Computed values

Crystal	Functional	O adsorption energy at 1/4 ML coverage [eV]	Work function at 1/4 ML relative to the clean surface [eV]
O/Ir(1 ML)/Ru/Ir(111) system subjected to +1% strain	HSE06 (VASP, free layers: 2, layers: 4)	-1.39	0.35